| Crystal | Symmetry | Theory | Remark | Result |
|---|---|---|---|---|
| MoSbS4 | P1 | r2SCAN+rVV10 | - | density 4.49 g cm⁻³; E_hull (compound itself excluded from the hull) 59 meV atom⁻¹; crystal binding energy relative to isolated atoms 4.09 eV/atom |
| orthorhombic La2Th2Pu | Immm | r2SCAN+rVV10 | - | volume per atom 31.6 Å³/atom |
| orthorhombic Ti4GeSi7 | I212121 | PBEsol+DMFT at 600 K with a fixed double counting, paramagnetic | - | calculated paramagnetic-phase band gap from dynamical mean-field theory 0.0 eV; m*/m_band (DMFT) 1.10; Sommerfeld coefficient γ per formula unit from DMFT 13.0 mJ/(mol K²); largest DMFT instantaneous on-site magnetic moment (z component) 1.64 μB; maximum single-axis long-lived local moment of the paramagnetic phase from DMFT 0.10 μB |
| tetragonal NaNdO2 | I41/amd | r2SCAN+rVV10 | 4f moments left out | net magnetic moment μ 0.00 μ_B/atom |